Formula & Symmetry & Case & Method & Result \\
\hline
Ge₂SSe & P2₁/m & freestanding sheet, 3L & DFT (LDA) & hole effective mass m_h* harmonically averaged over directions 0.294 mₑ \\
tetragonal HfO₂ & - & Ta on the Hf site, (001)-oriented, in-plane biaxial strain of -2%, 1 of 8 sites doped & DFT (PBEsol) & a-axis lattice constant 3.481 angstrom; c-axis lattice parameter 5.177 angstrom; average bond length at the dopant site (4 nearest neighbors) 2.007 angstrom; volumetric strain based on volume per atom -0.486 % \\